We ran rev-vdW-DF2 on Ru(Me-amd)2(CO)2 adsorbed on Al-terminated RuAl(100) precovered with 13.6 H per nm² (1.61 nm² cell, Me-amd: N,N'-dimethylacetamidinate) and found that its longest intra-adsorbate C-C bond length is 1.51 Å, its maximum Ru–C bond distance in the adsorbate is 1.98 Å and its maximum C–O bond distance in the adsorbate is 1.28 Å.